Relaxed structures from a DFT study of interstitial C at the C core of the Frank partial of vacancy type in SiC (P63mc)

They can include metastable forms and reference structures, such as a clean host or a free molecule. Learned potentials proposed many of the starting structures, and made any amorphous part.

The defect in the dipole's cell (C361Si360), relaxed in r2SCAN:
721
Lattice="15.9459 -19.0004 0.0069 16.0182 19.0004 0.1043 0 0 12.3107" pbc="T T T"
Si 17.692 -13.531 0.032
C 17.709 -11.616 0.043
Si 15.936 -10.963 0.027
C 15.941 -9.071 0.035
C 10.767 -3.788 0.027
Si 21.257 -10.853 0.068
C 21.256 -8.972 0.065
Si 19.476 -8.416 0.057
Si 24.803 -8.032 0.071
C 19.49 -6.532 0.068
Si 15.997 -5.931 0.054
Si 21.245 -5.853 0.075
C 16.053 -4.062 0.078
C 21.263 -3.99 0.09
Si 12.587 -3.367 0.062
Si 17.811 -3.434 0.093
C 17.887 -1.562 0.127
C 12.725 -1.536 0.126
Si 11.017 -0.907 0.144
Si 16.147 -0.938 0.123
Si 21.362 -0.909 0.141
Si 14.371 1.538 0.145
C 8.927 2.864 0.112
Si 5.332 3.023 0.058
C 14.274 3.399 0.126
C 19.477 3.423 0.14
Si 10.689 3.729 0.12
Si 21.233 3.99 0.139
Si 16.013 4.053 0.127
C 5.345 4.952 0.061
C 10.666 5.595 0.102
Si 7.1 5.775 0.086
C 21.262 5.849 0.104
C 15.995 5.927 0.11
Si 12.439 6.366 0.105
Si 17.757 6.573 0.108
C 7.119 7.676 0.076
C 12.462 8.248 0.092
C 17.763 8.467 0.09
Si 10.656 8.683 0.086
Si 15.988 9.08 0.089
C 10.666 10.565 0.07
C 10.893 0.878 0.164
C 16.113 0.927 0.151
Si 19.528 1.554 0.199
C 21.265 0.919 0.288
Si 8.944 0.971 0.255
C 8.078 -3.446 1.414
C 25.253 0.464 1.355
C 16.758 -16.736 1.53
C 13.22 -14.04 1.524
Si 15.016 -13.483 1.545
C 9.724 -11.115 1.522
Si 13.283 -10.834 1.546
C 7.949 -8.414 1.498
Si 11.528 -8.182 1.534
C 11.553 -6.311 1.54
C 6.189 -5.688 1.491
Si 8.016 -5.307 1.463
C 2.663 -2.878 1.48
Si 4.512 -2.27 1.48
Si 24.231 -1.101 1.542
C 4.459 -0.31 1.52
Si 0.774 0.339 1.501
Si 6.241 0.402 1.471
Si 27.176 0.531 1.5
C 18.596 -14.169 1.573
Si 20.377 -13.461 1.605
C 15.037 -11.568 1.56
C 20.389 -11.546 1.604
Si 18.597 -10.97 1.586
C 18.6 -9.077 1.59
C 13.277 -8.947 1.553
C 23.928 -8.736 1.61
Si 16.833 -8.449 1.579
Si 22.124 -8.288 1.606
C 16.857 -6.563 1.593
C 22.127 -6.423 1.612
Si 13.363 -5.855 1.57
Si 18.62 -5.928 1.608
Si 23.875 -5.702 1.605
C 18.66 -4.057 1.628
C 13.434 -4.007 1.598
C 23.852 -3.883 1.6
Si 15.208 -3.426 1.619
Si 20.407 -3.397 1.635
Si 9.885 -3.102 1.567
Si 25.505 -2.971 1.598
C 29.117 -2.93 1.583
C 30.883 -0.299 1.582
C 6.27 2.397 1.616
C 27.351 2.519 1.583
Si 2.631 2.91 1.554
Si 29.17 3.027 1.607
Si 7.998 3.323 1.649
Si 23.862 3.796 1.581
C 8.008 5.232 1.635
C 23.919 5.64 1.593
C 13.353 5.829 1.646
C 18.627 5.932 1.65
Si 25.741 5.992 1.611
Si 9.761 6.096 1.64
Si 15.11 6.532 1.646
Si 20.403 6.508 1.641
C 9.792 7.982 1.627
Si 7.979 8.387 1.616
C 15.118 8.421 1.631
C 20.412 8.39 1.623
Si 23.988 8.704 1.609
Si 13.325 8.939 1.627
Si 18.653 9.083 1.626
C 13.322 10.841 1.612
C 18.649 10.985 1.612
Si 11.515 11.3 1.607
Si 22.208 11.403 1.608
Si 16.867 11.642 1.611
C 11.504 13.216 1.596
C 16.86 13.567 1.598
Si 13.227 14.091 1.592
Si 18.664 14.193 1.598
Si 14.98 16.762 1.583
C 15.302 -1.56 1.656
C 20.497 -1.538 1.673
C 10.027 -1.268 1.7
Si 13.575 -0.933 1.659
Si 18.738 -0.933 1.672
C 13.531 0.912 1.67
C 18.685 0.93 1.726
Si 11.768 1.474 1.672
Si 16.945 1.561 1.693
C 11.645 3.297 1.657
C 16.879 3.437 1.669
C 22.077 3.36 1.683
Si 13.382 3.974 1.659
Si 18.625 4.056 1.674
C 8.81 -0.259 1.928
Si 22.157 1.516 1.866
C 7.481 -0.761 2.309
Si 24.468 1.274 2.839
Si 7.252 -2.55 2.885
C 14.021 -16.689 3.04
Si 8.863 -7.897 3.038
C 8.874 -6.021 3.01
Si 5.343 -4.939 3.028
C 5.389 -2.981 3.011
C 1.703 -0.305 3.041
Si 15.849 -16.086 3.065
C 15.896 -14.162 3.084
Si 17.691 -13.532 3.107
Si 12.369 -13.305 3.063
C 17.709 -11.617 3.119
C 12.379 -11.396 3.08
Si 15.936 -10.963 3.104
Si 21.257 -10.855 3.144
Si 10.634 -10.593 3.065
C 15.942 -9.071 3.112
C 21.257 -8.973 3.141
C 10.612 -8.711 3.068
Si 14.187 -8.377 3.098
Si 19.477 -8.417 3.134
Si 24.803 -8.033 3.148
C 14.217 -6.502 3.11
C 19.491 -6.533 3.145
C 24.808 -6.162 3.143
Si 15.997 -5.931 3.132
Si 10.697 -5.628 3.075
Si 26.53 -5.265 3.141
C 10.771 -3.774 3.102
Si 12.594 -3.37 3.139
Si 22.999 -3.309 3.137
C 26.5 -3.336 3.135
Si 28.162 -2.332 3.116
C 23.16 -1.414 3.111
C 28.05 -0.27 3.063
Si 3.544 0.341 3.071
Si 29.945 0.359 3.111
C 3.551 2.276 3.096
Si 5.35 2.989 3.141
C 24.682 3.09 3.101
Si 26.528 3.319 3.128
C 5.346 4.933 3.14
C 26.588 5.238 3.149
Si 23.062 6.321 3.143
C 23.069 8.192 3.148
C 10.666 10.564 3.148
C 21.308 10.841 3.15
Si 14.18 11.554 3.148
Si 19.548 11.595 3.15
C 14.158 13.497 3.133
C 19.551 13.52 3.138
Si 15.942 14.196 3.134
C 15.915 16.126 3.123
Si 17.744 16.768 3.127
Si 21.246 -5.853 3.152
C 16.053 -4.062 3.156
C 21.263 -3.99 3.167
Si 17.811 -3.434 3.17
C 17.885 -1.561 3.205
C 12.746 -1.543 3.199
Si 11.047 -0.913 3.208
Si 16.145 -0.938 3.2
Si 21.363 -0.909 3.218
C 11.056 0.884 3.247
C 16.106 0.928 3.224
Si 14.36 1.539 3.214
C 8.954 2.838 3.198
C 14.27 3.4 3.202
C 19.477 3.423 3.217
Si 10.71 3.728 3.198
Si 21.233 3.99 3.217
Si 16.011 4.052 3.204
C 10.671 5.591 3.182
Si 7.097 5.768 3.166
C 21.262 5.849 3.182
C 15.995 5.927 3.187
Si 12.443 6.366 3.183
Si 17.757 6.572 3.185
C 7.119 7.672 3.156
C 12.463 8.247 3.169
C 17.764 8.467 3.168
Si 10.656 8.681 3.163
Si 21.317 8.952 3.159
Si 15.988 9.08 3.167
C 15.979 10.985 3.152
Si 9.254 0.99 3.331
Si 19.529 1.554 3.276
C 21.266 0.919 3.365
C 8.074 -3.437 4.431
C 25.252 0.464 4.433
Si 8.015 -5.295 4.524
C 16.752 -16.738 4.605
C 18.592 -14.168 4.648
C 13.219 -14.04 4.602
Si 15.015 -13.483 4.621
C 15.036 -11.568 4.637
C 9.723 -11.116 4.6
Si 13.282 -10.833 4.623
C 13.276 -8.946 4.63
C 7.949 -8.412 4.579
Si 11.526 -8.178 4.612
C 11.551 -6.303 4.617
Si 13.364 -5.854 4.649
C 6.189 -5.685 4.567
Si 9.877 -3.081 4.624
C 2.644 -2.881 4.561
Si 4.481 -2.27 4.553
Si 24.231 -1.101 4.619
C 4.424 -0.314 4.627
Si 0.755 0.337 4.57
Si 27.175 0.53 4.577
Si 2.625 2.91 4.626
Si 20.373 -13.457 4.67
C 20.387 -11.543 4.676
Si 18.596 -10.969 4.661
C 18.6 -9.076 4.667
C 23.929 -8.737 4.687
Si 16.834 -8.449 4.657
Si 22.124 -8.287 4.682
C 16.859 -6.563 4.67
C 22.127 -6.423 4.689
Si 18.621 -5.928 4.684
Si 23.875 -5.702 4.682
C 18.662 -4.057 4.704
C 13.435 -4.007 4.679
C 23.852 -3.883 4.678
Si 15.21 -3.426 4.698
Si 20.408 -3.397 4.712
Si 25.505 -2.971 4.676
C 29.114 -2.932 4.66
C 15.303 -1.561 4.737
C 20.499 -1.538 4.749
Si 13.576 -0.934 4.741
Si 18.741 -0.933 4.748
C 30.872 -0.301 4.656
C 6.284 2.408 4.69
C 27.35 2.518 4.66
Si 29.169 3.026 4.683
Si 8.007 3.313 4.73
C 11.654 3.3 4.745
C 16.878 3.438 4.746
Si 23.862 3.796 4.659
Si 13.388 3.978 4.741
C 8.012 5.222 4.71
C 23.919 5.639 4.671
C 13.355 5.831 4.725
C 18.627 5.932 4.728
Si 25.741 5.991 4.689
Si 9.762 6.092 4.718
Si 15.112 6.533 4.724
Si 20.402 6.508 4.719
C 9.792 7.978 4.704
Si 7.979 8.386 4.693
C 15.118 8.421 4.709
C 20.411 8.39 4.702
Si 23.987 8.705 4.689
Si 13.325 8.938 4.705
Si 18.652 9.082 4.704
C 13.322 10.84 4.689
C 18.648 10.984 4.691
Si 11.515 11.299 4.685
Si 22.209 11.406 4.686
Si 16.865 11.64 4.689
C 11.503 13.216 4.674
C 16.855 13.564 4.676
Si 13.226 14.09 4.669
Si 18.657 14.19 4.674
Si 14.974 16.759 4.659
C 10.05 -1.244 4.753
C 13.559 0.91 4.767
C 18.684 0.93 4.801
Si 11.817 1.483 4.784
Si 16.944 1.561 4.768
C 22.076 3.36 4.761
Si 18.625 4.056 4.751
C 7.488 -0.744 4.928
C 8.845 -0.185 4.855
Si 22.156 1.516 4.945
Si 6.115 0.484 5.116
Si 7.249 -2.546 5.85
Si 24.467 1.274 5.917
C 14.018 -16.689 6.118
Si 15.844 -16.086 6.141
Si 12.369 -13.305 6.141
Si 10.632 -10.59 6.141
C 10.608 -8.707 6.143
Si 8.859 -7.884 6.117
C 8.865 -5.997 6.088
Si 10.692 -5.614 6.148
Si 5.342 -4.932 6.1
C 5.388 -2.962 6.072
C 1.653 -0.309 6.117
C 28.048 -0.271 6.141
Si 3.462 0.331 6.146
C 15.893 -14.161 6.16
Si 17.687 -13.529 6.181
C 17.707 -11.614 6.194
C 12.379 -11.395 6.158
Si 15.935 -10.962 6.181
Si 21.256 -10.851 6.217
C 15.942 -9.071 6.19
C 21.257 -8.97 6.217
Si 14.187 -8.378 6.174
Si 19.476 -8.415 6.211
Si 24.804 -8.032 6.225
C 14.22 -6.504 6.186
C 19.491 -6.532 6.223
C 24.808 -6.162 6.221
Si 15.999 -5.932 6.208
Si 21.245 -5.853 6.23
Si 26.53 -5.265 6.219
C 16.057 -4.064 6.232
C 21.263 -3.989 6.245
C 10.757 -3.754 6.173
Si 12.587 -3.366 6.215
Si 17.814 -3.434 6.247
Si 22.999 -3.309 6.215
C 26.499 -3.336 6.213
Si 28.161 -2.333 6.194
C 23.159 -1.414 6.189
Si 29.94 0.358 6.189
C 3.537 2.28 6.169
Si 5.335 3.035 6.211
C 24.682 3.09 6.179
Si 26.529 3.319 6.206
C 5.336 4.96 6.21
C 26.589 5.238 6.227
Si 7.098 5.768 6.24
Si 23.061 6.321 6.22
C 7.119 7.672 6.232
C 12.462 8.246 6.247
C 23.068 8.191 6.226
C 17.763 8.467 6.246
Si 10.656 8.68 6.241
Si 21.317 8.953 6.237
Si 15.987 9.08 6.245
C 10.666 10.563 6.225
C 21.309 10.844 6.228
C 15.978 10.985 6.23
Si 14.178 11.553 6.226
Si 19.548 11.597 6.227
C 14.155 13.495 6.212
C 19.55 13.524 6.215
Si 15.938 14.193 6.212
C 15.904 16.122 6.202
Si 17.726 16.763 6.205
C 17.893 -1.562 6.28
C 12.731 -1.538 6.28
Si 11.023 -0.91 6.29
Si 16.156 -0.938 6.275
Si 21.362 -0.909 6.296
C 11.023 0.884 6.333
C 16.119 0.927 6.306
Si 14.381 1.541 6.301
C 8.944 2.828 6.279
C 14.275 3.401 6.283
C 19.476 3.423 6.295
Si 10.705 3.723 6.281
Si 21.233 3.989 6.295
Si 16.015 4.054 6.283
C 10.669 5.588 6.261
C 21.261 5.848 6.26
C 15.996 5.928 6.266
Si 12.443 6.365 6.261
Si 17.758 6.573 6.264
C 21.264 0.919 6.443
Si 9.2 0.962 6.4
Si 19.526 1.553 6.354
C 8.043 -3.345 7.503
Si 6.083 0.475 7.521
C 25.253 0.463 7.511
C 6.188 -5.672 7.643
Si 8.002 -5.251 7.595
C 2.64 -2.885 7.635
Si 4.471 -2.266 7.629
C 16.744 -16.735 7.682
C 18.587 -14.159 7.722
C 13.219 -14.04 7.68
Si 15.016 -13.483 7.699
Si 20.361 -13.43 7.74
C 15.037 -11.568 7.715
C 20.381 -11.526 7.749
C 9.723 -11.115 7.677
Si 18.591 -10.962 7.738
Si 13.282 -10.833 7.7
C 18.597 -9.071 7.745
C 13.277 -8.946 7.707
C 7.946 -8.411 7.653
Si 16.831 -8.446 7.734
Si 11.528 -8.18 7.684
C 16.857 -6.561 7.748
C 11.554 -6.308 7.682
Si 13.366 -5.857 7.721
C 13.44 -4.01 7.746
Si 9.862 -3.065 7.701
C 29.113 -2.933 7.74
Si 24.231 -1.101 7.697
C 4.353 -0.322 7.692
C 30.865 -0.301 7.739
Si 0.741 0.339 7.656
Si 27.175 0.53 7.655
C 27.35 2.518 7.739
Si 2.612 2.919 7.698
Si 23.862 3.796 7.736
C 23.919 5.639 7.749
Si 13.225 14.089 7.748
Si 14.972 16.759 7.74
C 23.929 -8.735 7.764
Si 22.123 -8.287 7.76
C 22.127 -6.422 7.767
Si 18.62 -5.927 7.763
Si 23.875 -5.702 7.76
C 18.661 -4.056 7.784
C 23.852 -3.883 7.756
Si 15.214 -3.427 7.771
Si 20.408 -3.397 7.79
Si 25.505 -2.971 7.754
C 15.316 -1.562 7.806
C 20.498 -1.538 7.828
C 10 -1.23 7.844
Si 13.596 -0.934 7.806
Si 18.74 -0.934 7.828
C 13.56 0.911 7.84
C 6.246 2.452 7.766
Si 29.169 3.026 7.762
Si 7.992 3.307 7.807
C 11.652 3.297 7.825
C 16.879 3.437 7.826
C 22.076 3.36 7.838
Si 13.388 3.977 7.82
Si 18.625 4.056 7.83
C 8.01 5.221 7.788
C 13.355 5.83 7.803
C 18.627 5.932 7.806
Si 25.741 5.992 7.767
Si 9.761 6.092 7.795
Si 15.112 6.532 7.802
Si 20.402 6.508 7.796
C 9.791 7.979 7.782
Si 7.979 8.389 7.768
C 15.118 8.421 7.787
C 20.411 8.39 7.779
Si 23.987 8.706 7.765
Si 13.324 8.938 7.783
Si 18.652 9.083 7.782
C 13.322 10.84 7.768
C 18.648 10.985 7.769
Si 11.515 11.3 7.762
Si 22.211 11.412 7.763
Si 16.864 11.64 7.767
C 11.503 13.216 7.752
C 16.854 13.563 7.753
Si 18.654 14.189 7.751
C 18.685 0.93 7.883
Si 11.814 1.48 7.86
Si 16.946 1.561 7.852
C 8.778 -0.146 8.011
Si 22.156 1.516 8.021
C 7.349 -0.604 8.414
Si 7.219 -2.498 8.981
Si 24.468 1.274 8.995
C 8.866 -5.998 9.147
C 14.019 -16.689 9.198
Si 15.846 -16.085 9.222
C 15.895 -14.161 9.24
Si 12.369 -13.304 9.219
C 12.379 -11.395 9.235
Si 10.633 -10.589 9.218
C 10.61 -8.705 9.219
Si 8.859 -7.885 9.186
Si 10.698 -5.633 9.21
Si 5.341 -4.932 9.18
C 10.775 -3.785 9.221
C 5.382 -2.968 9.153
C 1.665 -0.301 9.198
C 28.048 -0.271 9.221
Si 3.479 0.349 9.209
C 3.525 2.296 9.236
Si 5.298 3.091 9.245
Si 17.689 -13.528 9.261
C 17.709 -11.612 9.274
Si 15.935 -10.962 9.259
Si 21.253 -10.85 9.297
C 15.941 -9.07 9.268
C 21.255 -8.969 9.297
Si 14.186 -8.376 9.253
Si 19.475 -8.414 9.289
Si 24.803 -8.032 9.303
C 14.216 -6.502 9.264
C 19.49 -6.531 9.301
C 24.808 -6.162 9.299
Si 15.997 -5.93 9.287
Si 21.245 -5.853 9.308
Si 26.529 -5.265 9.297
C 16.053 -4.062 9.312
C 21.263 -3.989 9.323
Si 12.601 -3.375 9.281
Si 17.811 -3.434 9.326
Si 22.999 -3.309 9.293
C 26.499 -3.336 9.292
Si 28.161 -2.332 9.273
C 12.772 -1.549 9.333
C 23.16 -1.414 9.267
Si 11.084 -0.922 9.323
Si 29.94 0.359 9.271
C 24.682 3.09 9.256
Si 26.529 3.319 9.284
C 5.321 4.997 9.271
C 26.589 5.239 9.305
C 10.667 5.587 9.338
Si 7.091 5.785 9.309
C 21.262 5.849 9.337
C 15.995 5.927 9.344
Si 23.061 6.322 9.298
Si 12.442 6.364 9.339
Si 17.757 6.573 9.342
C 7.117 7.682 9.305
C 12.462 8.246 9.325
C 23.068 8.192 9.302
C 17.763 8.467 9.324
Si 10.656 8.682 9.318
Si 21.317 8.954 9.313
Si 15.987 9.08 9.323
C 10.666 10.565 9.303
C 21.309 10.846 9.303
C 15.979 10.986 9.309
Si 14.179 11.554 9.304
Si 19.548 11.598 9.305
C 14.157 13.497 9.29
C 19.551 13.524 9.291
Si 15.941 14.195 9.291
C 15.912 16.125 9.282
Si 17.737 16.77 9.286
C 17.887 -1.562 9.361
Si 16.147 -0.939 9.357
Si 21.362 -0.909 9.374
C 11.046 0.872 9.412
C 16.109 0.927 9.388
Si 14.366 1.538 9.386
Si 19.529 1.553 9.433
C 8.939 2.816 9.365
C 14.272 3.399 9.362
C 19.477 3.423 9.373
Si 10.707 3.721 9.362
Si 21.233 3.99 9.372
Si 16.013 4.052 9.362
C 21.266 0.919 9.521
Si 9.241 0.956 9.491
C 8.082 -3.407 10.577
C 25.253 0.464 10.589
C 7.95 -8.409 10.728
C 6.19 -5.68 10.718
Si 8.012 -5.283 10.664
C 2.667 -2.868 10.718
Si 4.515 -2.256 10.704
C 4.448 -0.278 10.717
Si 0.756 0.34 10.736
Si 27.175 0.53 10.734
Si 6.144 0.645 10.658
C 16.752 -16.735 10.764
C 18.592 -14.163 10.805
C 13.22 -14.039 10.758
Si 15.016 -13.483 10.778
Si 20.37 -13.446 10.83
C 15.037 -11.567 10.794
C 20.386 -11.536 10.837
C 9.724 -11.114 10.754
Si 18.595 -10.966 10.819
Si 13.282 -10.833 10.778
C 18.599 -9.074 10.823
C 13.276 -8.946 10.785
C 23.928 -8.735 10.843
Si 16.832 -8.448 10.812
Si 22.123 -8.287 10.839
Si 11.526 -8.178 10.764
C 16.857 -6.562 10.826
C 22.126 -6.422 10.845
C 11.548 -6.305 10.765
Si 13.361 -5.854 10.802
Si 18.62 -5.927 10.841
Si 23.874 -5.702 10.838
C 13.431 -4.005 10.831
C 23.852 -3.883 10.834
Si 9.919 -3.156 10.764
Si 25.505 -2.971 10.832
C 29.116 -2.931 10.817
Si 24.231 -1.101 10.775
C 30.873 -0.3 10.82
C 6.211 2.547 10.763
C 27.351 2.518 10.817
Si 2.622 2.917 10.78
Si 29.17 3.027 10.841
Si 23.862 3.796 10.814
C 23.92 5.64 10.826
Si 25.741 5.993 10.844
Si 7.978 8.39 10.846
Si 23.988 8.706 10.841
C 13.322 10.841 10.845
C 18.649 10.986 10.847
Si 11.515 11.3 10.84
Si 22.211 11.408 10.84
Si 16.867 11.643 10.844
C 11.504 13.216 10.83
C 16.862 13.57 10.832
Si 13.227 14.091 10.826
Si 18.665 14.197 10.83
Si 14.977 16.761 10.818
C 18.661 -4.057 10.861
Si 15.207 -3.425 10.853
Si 20.407 -3.397 10.868
C 15.3 -1.56 10.892
C 20.498 -1.538 10.906
C 10.164 -1.352 10.852
Si 13.572 -0.935 10.897
Si 18.739 -0.933 10.905
C 13.536 0.91 10.931
Si 16.947 1.561 10.928
C 11.648 3.295 10.904
Si 7.989 3.351 10.874
C 16.879 3.437 10.903
C 22.077 3.36 10.916
Si 13.383 3.974 10.898
Si 18.626 4.056 10.907
C 8.006 5.247 10.854
C 13.353 5.829 10.881
C 18.627 5.933 10.883
Si 9.76 6.101 10.871
Si 15.11 6.532 10.88
Si 20.403 6.508 10.874
C 9.792 7.985 10.858
C 15.117 8.42 10.864
C 20.411 8.391 10.855
Si 13.324 8.938 10.861
Si 18.653 9.083 10.859
C 8.973 -0.492 10.962
C 18.686 0.93 10.959
Si 11.776 1.472 10.962
Si 22.157 1.516 11.1
C 7.867 -0.88 11.713
Si 7.346 -2.681 12.143
Si 24.468 1.274 12.072
C 8.865 -6.006 12.235
C 5.435 -2.956 12.234
C 7.119 0.305 12.151
C 14.022 -16.688 12.276
Si 15.849 -16.085 12.301
C 15.896 -14.161 12.319
Si 12.369 -13.304 12.297
C 12.379 -11.395 12.313
Si 10.633 -10.59 12.297
C 10.611 -8.707 12.299
Si 14.186 -8.377 12.33
Si 8.859 -7.889 12.267
C 14.216 -6.503 12.342
Si 10.695 -5.636 12.309
Si 5.353 -4.939 12.258
C 23.159 -1.414 12.345
C 1.702 -0.302 12.27
C 28.05 -0.27 12.299
Si 3.532 0.35 12.296
Si 29.945 0.359 12.349
C 3.547 2.284 12.324
C 24.682 3.091 12.334
C 24.808 -6.162 12.377
Si 26.53 -5.264 12.375
Si 22.999 -3.309 12.371
C 26.5 -3.335 12.369
Si 28.163 -2.331 12.351
Si 26.529 3.32 12.362
C 26.589 5.239 12.382
Si 23.062 6.322 12.375
C 23.069 8.192 12.379
Si 21.318 8.952 12.39
C 21.31 10.843 12.38
C 15.98 10.987 12.385
Si 14.18 11.555 12.381
Si 19.551 11.598 12.382
C 14.159 13.498 12.367
C 19.558 13.528 12.37
Si 15.944 14.198 12.368
C 15.918 16.128 12.357
Si 17.749 16.77 12.363
